Simulation summary

Task: estimate the r2SCAN+rVV10 result for a Zn atom (bonded to 2 C, and to O and Hf of the surface) of intact adsorbed ZnMe2 on (-111)-oriented monoclinic HfO2 after surface hydroxylation (2.3 × 10¹⁴ terminal and 2.3 × 10¹⁴ bridging OH groups/cm²) (surface concentration Γ = 0.76 nm⁻²).
Answer: shortest Zn–C bond length 1.95 Å, maximum Zn–C bond length 2.04 Å, adsorbate–surface Zn–O bond length 2.12 Å, adsorbate–surface Zn–Hf bond length 2.86 Å and height z (z = 0 at the top heavy atom of the adsorbate-free surface) 0.5 Å